DFT results

DFT (r2SCAN) gives MnCuO2 (I4122) (remark: doubtful: the cell and its end members may not have kept one structure) an energy relative to the composition-weighted average of CuO and MnO in their P42/mmc forms of -77.67 meV per atom.

DFT (r2SCAN) gives Mn3CuO4 (Fmmm) (remark: doubtful: the cell and its end members may not have kept one structure) an energy relative to the composition-weighted average of CuO and MnO in their P42/mmc forms of -71.21 meV per atom.

DFT (r2SCAN) gives MnCu3O4 (Fmmm) (remark: doubtful: the cells may be in different spin or electronic states, so their differences needn't come from the stated change) an energy relative to the composition-weighted average of CuO and MnO in their P42/mmc forms of -74.64 meV per atom.